Simulation summary

At the PBEsol level, wurtzite cadmium(II) selenide (-2% biaxial strain in the (0001) plane) shows a (0001) out-of-plane strain of 1.843 %.

According to PBEsol, wurtzite zinc telluride [P63mc] (-1.2% biaxial strain in the (0001) plane) has a (0001) out-of-plane strain of 0.674 %.

According to PBEsol, hexagonal zinc monosulfide (+1% biaxial strain in the (0001) plane) has a (0001) out-of-plane strain of -0.631 %.

At the PBEsol level, GaBP2 [P3m1] (-1% biaxial strain in the (0001) plane) shows a (0001) out-of-plane strain of 0.276 %.